Calculated properties

crystal & system & method & remark & isotropic ¹⁴N hyperfine coupling a [MHz] & axial ¹⁴N hyperfine coupling b (A∥ = a + 2b) [MHz] \\
\hline
β-Si$_3$N$_4$ & vacancy on the nitrogen sublattice neighboring a titanium dopant on a silicon site, charge 0, spin 1/2, on the N site with 3 Si at a mean 1.73 Å, about Cs symmetry, nucleus: N with 3 Si at 1.73 to 1.75 Å, 3.51 Å from the atom with the most spin, mean of 2 alike & r2SCAN on HSE06 geometries & in a test radical the isotropic part was over 25% off the all-electron value & 6.83 & 1.23 \\